[r²SCAN] Cr1 Mn1 Se2 (space group P4/mmm): calculated E_gap = 0.00 eV
[LDA] Ge1 Si4 (space group C2/m), uniaxially strained by +3% along [010], zero transverse strain: harmonic mean of the directional hole effective masses = 0.183 mₑ
[LDA] Na2 Se1 Si1 Zn2 (space group P4mm): calculated E_gap = 0.21 eV
[WC] Al1 As3 Ga2 (space group I-4m2), constrained to the AlGa2P3 lattice: calculated lowest direct band-gap energy E_dir = 1.390 eV
[HSE06@PBE] F4 Ga1 Rb1 (space group I-4m2), constrained to the CsGaF4 lattice: calculated E_gap = 7.56 eV
[r²SCAN] Ag1 Cu1 O1 (space group Cmme): calculated lowest direct band-gap energy E_dir = 0.489 eV
[GGA-PBE] O6 Ru1 Sr2 Ti1 (space group P4/mcc): cell volume per atom = 12.3 A^3/atom
[LDA] Ge3 Si7 Sn2 (space group Cm), +1.5% uniaxial deformation along [001]: DOS within ~0.4 eV of E_F = 0.175 states/eV per atom
[GGA-PBEsol] BST 50/50 (space group Pmm2), +1% (100) biaxial strain: cell volume per atom = 12.5 A^3/atom
[GFN1-xTB (tight binding)] As1 In2 P1 (space group P-4m2), -1% uniaxial deformation along [001]: cell volume per atom = 27.2 A^3/atom
[r²SCAN] Se6 Si1 W6 Zn1 (space group P-6), P = 9 GPa: DOS within ~0.4 eV of E_F = 0.269 states/eV per atom
[GGA-PBE] Mg1 Mo1 O6 Pb2 (space group C2/m): cell volume per atom = 12.9 A^3/atom
[vdW-DF2] Bi4SeTe5 (space group Cm), at 4 GPa: calculated E_gap = 0.00 eV
[GGA-PBE] Cu1 O4 Zn3 (space group C2/m), -1.5% (001) biaxial strain: calculated E_gap = 0.00 eV
[GGA-PBE] lutetium orthotantalate (space group P2/c), +1.5% uniaxial deformation along [100] (remark: doubtful): CBM effective mass = 1.73 mₑ
[MACE-MPA-0 (machine-learned potential)] Al2 Lu1 O6 Y1 (space group P-3m1): bulk modulus B_0 = 172 GPa
[GGA-PBE] Li1 Na5 S6 (space group Amm2), -0.75% (001) biaxial strain: harmonic mean of the directional hole effective masses = 0.988 mₑ, total energy per atom referenced to zero strain = 0.411 meV per atom, direction-averaged in-plane stress σ_ip (positive for tension) = -0.405 GPa
[GGA-PBEsol] rock salt titanium monocarbide (space group Fm-3m), -1% uniaxial deformation along [001]: lowest optical phonon frequency at Γ (imaginary shown as negative) = 536.5 cm-1
[GLLB-SC] alpha-quartz germanium oxide (space group P3221): calculated E_gap = 6.28 eV [measured: band gap 6.6 eV (hexagonal, quartz type)]
[LDA] C1 N3 Zr6 (space group R3), +0.75% uniaxial deformation along [0001]: cell volume per atom = 14.1 A^3/atom
[r²SCAN] Fe3 Pd1 (space group Fm-3m): net magnetization = 2.28 Bohr magnetons per atom
[PBE+U] FeZnCr4O8 (space group Cm): a = 10.36 Å, b = 6.050 Å, cell parameter along the c axis = 10.36 Å, angle between the a and c axes of the conventional cell = 108.5 °
[PET-MAD-S 1.6 (machine-learned potential)] cubic perovskite AgMgF3 (space group Pm-3m): bulk modulus B_0 = 90 GPa
[GGA-PBE] Ba2 O6 Sn1 Ti1 (space group Fm-3m): lowest optical phonon frequency at Γ (imaginary shown as negative) = 118.6 cm-1, mean high-frequency relative permittivity = 5.354, n_avg (long-wavelength limit, mean over directions) = 2.314, double refraction (n_e − n_o) = 0.000